First-principles data

wurtzite GaN in P63mc, Zn on Ga's site next to a vacancy of Ga, net spin 3 μB at charge -1 and 2 μB at charge -2
functional: DFT (r2SCAN)
remark: the spin is unsure; the pair isn't bound at some charges; such barriers missed their lab check, and real ones can be far lower
Marcus activation energy for electron capture by the defect in charge state -1: 0.40 eV
Marcus barrier height for hole trapping at the defect with charge -2: 0.51 eV

lone Mg atom on a substrate-free pristine InSe single layer
functional: rev-vdW-DF2 on r²SCAN+rVV10 geometries
remark: not checked against measurements; may not be converged; a lower state that displaces an atom of the sheet isn't counted
through-sheet diffusion barrier from the deepest site: 1.07 eV

SiHCl3(ads) → SiHCl2(ads) + Cl(ads) on Mo3Si(110) (Si termination, I precoverage 5.9 nm⁻²), lateral cell area: 1.35 nm²
functional: harmonic transition-state theory on rev-vdW-DF2
remark: this method missed its lab check on clean surfaces' barriers; an adsorbed state may be short-lived; the layer rearranges into a higher form than its reference, and a lower one may exist; only an estimate, as no saddle converged
log10 of the reverse rate coefficient in s⁻¹ per surface site at 300 °C, for unit coverages of the reacting species: 9.7

In4AsP3 in P-43m, Br on P's site, an ordered alloy, in the growth that favours it most, with chemical potentials relative to the elements of -1.27 eV for Br and -0.5 eV for P
functional: r²SCAN+rVV10 with HSE06 band edges
remark: not checked against measurements
defect formation energy of the +2 charge state for E_F at the valence band edge: -0.41 eV
formation energy ΔE_f with the Fermi level at the center of the bandgap: 0.73 eV